DFT results

Calculations on the (331) surface of Ca2Ta2O6F in Fd-3m (ending in 2 O over O) with r²SCAN yield an E_vac − EF of 3.13 eV.